Calculations on a short-circuited W(110)/Hf$_{0.5}$Zr$_{0.5}$O$_2$(001)/W(110) capacitor with a polar Pca2_1 film (8 cation planes thick, ordered alloy, bcc W strained to fit the film, single domain, polarization counted from cubic fluorite, with Si in place of all the outermost cations at its top interface) with PBEsol on r²SCAN+rVV10 geometries (remark: not checked against measurements; an interface reacted; such voltages were far off in lab checks, mostly with the wrong sign) yield a built-in voltage V$_{bi}$ (top minus bottom electron barrier, D = 0) of -0.27 V.
With r²SCAN on r²SCAN+rVV10 geometries, we obtain for one CO2 molecule in OSG (SiCOH) with one methyl group per three Si atoms (modeled as Si$_{30}$C$_{10}$O$_{55}$H$_{30}$) (bottleneck geometry for a single cell: centre to nearest atom of the empty glass 1.24 Å, shortest guest–glass separation C···H 2.37 Å) (remark: not checked against measurements; the glass is a bond-switching model; one of the path's saddles is unconfirmed, so the barrier may be too low) an overall permeation barrier along the optimal minimum-energy path (MEP) through the glass, referenced to the isolated gas species of 0.42 eV and a diffusion barrier (highest point on the lowest-barrier path through the glass, relative to the lowest-energy site) of 0.59 eV.
With r²SCAN, we obtain for Si-terminated fluorite NiSi2(111) under a thin melt-quenched SiC layer (overlayer of 44 atoms/nm², averaged over 2 samples, substrate cut with its top layer 0.78 Å above the next (Ni) layer, surface cell area 151 Å²) (remark: not checked against measurements; a learned potential made the layer) a k∥-conserving fraction of electron reflection of 0.51 and a R$_{inter}$ (fraction of electrons reflected into another band) of 0.40.
With r²SCAN+rVV10//rev-vdW-DF2, we obtain for CH$_2$NH$_2$* -> CH$_2$NH* + H* on PtSi(011) with Si termination, in the b < a < c setting (remark: the same calculation in rev-vdW-DF2 missed its lab check) an activation barrier relative to the adsorbed reactant of 0.99 eV.
With ωB97M-V//PBE0-D3(BJ), we obtain for the gas-phase reaction TeHMe → Te + CH4 (remark: not checked against measurements; spin-orbit coupling is treated only roughly) a ΔH_298K for the reaction of 53.3 kJ/mol, a ΔG$_r$ at 298 K and 1 bar of 26 kJ/mol, a ΔG$_r$ at 500 K and 1 bar of 8 kJ/mol and a ΔG$_r$ at 700 K and 1 bar of -9 kJ/mol.
With rev-vdW-DF2, we obtain for an adlayer of CH3C on Ru(0001) (1.02 nm² cell) (remark: a forced packing, past saturation) an electron work function at a surface coverage of 12.8 nm⁻² of 3.19 eV and an average Bader charge per adsorbate at a coverage of 12.8 nm⁻² of -0.37 e.
Calculations on a bilayer of GaSe-type In2SSe (Se-In-In-S from the bottom) on InSe in AbbA AccA stacking (sites lettered from the bottom, anions in capitals, strained to a common lattice) with optB86b-vdW (remark: not checked against measurements) yield a potential step (top vacuum minus bottom vacuum) of -232.5 mV.
Calculations on a free-standing 1.42 nm thick (110) film of NiAl [Pm$\bar{3}$m] (thickness 7 ML, temperature 300 K, current direction [1$\bar{1}$0]) with r²SCAN (remark: not checked against measurements) yield a conductance per unit width in the ballistic limit of 16.6 G₀/nm, a Sharvin conductance per unit area of 0.908 ×10¹⁵ S/m², an area-normalized ballistic conductance relative to bulk of 0.883 and a conductivity relative to bulk at the same constant relaxation time of 0.757.
With HSE06 on r²SCAN geometries, we obtain for a Ga atom (bonded to 5 O at 1.88 to 2.18 Å) in indium gallium oxide (amorphous, 1 In per 5 Ga) (defect-free, melt-quenched sample 2) (remark: such values missed their lab check; a learned potential made the glass) a nuclear quadrupole coupling constant C_Q of ⁷¹Ga of -8.4 MHz.
With a collision-limit estimate on ωB97M(2)//PBE0-D3(BJ), we obtain for the gas-phase reaction [Zn(NEt2)2]2 → 2 Zn(NEt2)2 (remark: not checked against measurements) an upper limit of log10 k∞ (k∞ in s⁻¹) at 200 °C of 4.4, an upper limit of log10 k∞ (k∞ in s⁻¹) at 300 °C of 7.1 and an upper limit of log10 k∞ (k∞ in s⁻¹) at 400 °C of 9.0.
With rev-vdW-DF2, we obtain for solid Ti(C5Me5)2(NH2) (molecular solid crystallizing in P21/c, primitive cell containing 4 formula units) a density of 1.198 g/cc and a lattice parameter (unique axis) of 13.534 Å.
Calculations on tetragonal (P42/nmc) HfO2 with Ti on 6.25% of the cation sites (clamped to the polar phase's (001) plane at -1% biaxial strain, in its own lowest orientation, one quasi-random Hf30Ti2O64 cell) with GGA-PBEsol (remark: the same calculation in r2SCAN+rVV10 missed its lab check; the tetragonal cell is distorted, and is tetragonal only on average) yield a mean static dielectric constant at fixed strain of 27.9, a zero-frequency out-of-plane permittivity, strain-clamped, with in-plane fourfold axis of 31.7, a minimum principal value of the static relative permittivity tensor at fixed strain of 20.4, an intermediate principal static dielectric constant at constant strain of 30.4 and a highest principal static k value at fixed strain of 33.0.
Calculations on GaN, layered hexagonal, buckling suppressed by constraint, La dopant on 16.7% of cation sites (σ = 0, single SQS configuration, Ga$_{40}$La$_8$N$_{48}$) with LDA (remark: not checked against measurements) yield an energy above the wurtzite phase of 391.8 meV per formula unit.
Calculations on Al on In's site near the interface of amorphous Al2O3 on amorphous In3GaZn2O8 (6.6 Å into the amorphous In3GaZn2O8 from interface 1) with TASK (remark: one site in one model; shallow levels aren't counted) yield a stable charge state q for any E$_F$ in the a-In$_3$GaZn$_2$O$_8$ gap of 0.00 e.
Calculations on N-doped amorphous Ga-Zn-O (one N_O, Ga:Zn = 1:5) (O site, first coordination shell in the undefected structure: 2 Ga (1.82, 1.84 Å) + 1 Zn (1.98 Å)) with HSE (remark: a learned potential made the glass; not checked against measurements, and a related check on crystals missed; a single hole may be bound too weakly; one site in one model) yield a (+1/0) thermodynamic transition level below the conduction band edge of 2.36 eV, a (0/-1) thermodynamic transition level below the conduction band edge of 1.26 eV, a (+1/0) thermodynamic transition level above the valence band edge of 0.15 eV and a (0/-1) thermodynamic transition level above the valence band edge of 1.25 eV.
With r²SCAN+rVV10, we obtain for the reaction HfCp(NMe2)3 → C11H22HfN3* + H* (by C-H scission; HfCp(NMe2)3 = (cyclopentadienyl)tris(dimethylamido)hafnium) at a full inhibitor layer of CF3COOH (bound by CF3COOH → C2O2F3* + ½ H2; 6.1 per nm²), less one molecule per cell, on clean Cu(111) (A = 1.48 nm² per cell) (remark: not checked against measurements; an unconfirmed saddle; the adsorbed precursor is ionized, so this holds only at about one per cell; the inhibitors move aside, over an unknown barrier) a ΔE‡ (from the adsorbed state) of 0.88 eV.